First-principles data

Calculations on the 2H polytype of WS2 (P63/mmc) with antimony replacing 6.25% of the sulfur (2.3×10²¹ dopant atoms per cm³) (bulk layered material, ordered neutral dopants, lattice constants fixed at pristine r2SCAN+rVV10 values, SOC neglected) with LAK on r²SCAN+rVV10 geometries (remark: not checked against measurements; its carriers are neither clearly free nor bound) yield a Sb contribution to the conduction band minimum of 3.4 % and a CBM exchange splitting ΔE_ex (minority − majority) of 0.032 eV.